Formula & Symmetry & Theory & Remark & Bulk modulus [GPa] \\
\hline
Mn$_3$Cr$_3$Fe$_5$Si$_5$ & R3m, No. 160 & GGA-PBEsol & doubtful & 227 \\